Formula & Symmetry & System & Theory & Remark & Surface energy [J/m2] \\
\hline
Al1 Cu2 Pt1(1 0 0) surface & #119 & t$_{film}$ = 3.7 Å & r2SCAN & - & 1.77 \\
CuCd2InS4 & I-42m & (100) surface, 5.6 Å film & PBEsol+D3 & doubtful: it includes the strain energy of another functional's geometry & 1.13 \\
Ca2 Cu1 Ni1(11$\bar{2}$0) surface & #160 & t$_{film}$ = 6.1 Å & r2SCAN & - & 0.90 \\
AuAg4In & Cmmm & (100) surface, 8.2 Å film & HSE06 & doubtful: it includes the strain energy of another functional's geometry & 0.86 \\
Cu2 Mo1 Ni1(1 1 0) surface & #99 & t$_{film}$ = 9.1 Å & MS-PBEl & doubtful: it includes the strain energy of another functional's geometry & 2.26 \\
B1 La1 N1 Rh1(0 0 1) surface & #129 & t$_{film}$ = 7.5 Å & r2SCAN & - & 1.04 \\
Cu1 Rh1 Sc1 Si2(1 0 0) surface & #119 & t$_{film}$ = 3.8 Å & PBEsol & - & 1.83 \\
Ag6 Sn2 Zn1(1 1 0) surface & #71 & t$_{film}$ = 5.7 Å & PET-OMat-S (machine-learned potential) & - & 0.34 \\